Calculations on AgGa2S3I in P1 with HISS yield a computed widest gap near the Fermi level of 2.582 eV and a computed gap between filled and empty levels of 2.582 eV.